Co₂NiB (Pnma), double counting: fixed, bands: r2scan, kelvin: 600 by r2SCAN+DMFT at 600 K with a fixed double counting, paramagnetic, with an assumed rate for phonons => DMFT-calculated specific electrical resistance at 600 K 84 uOhm cm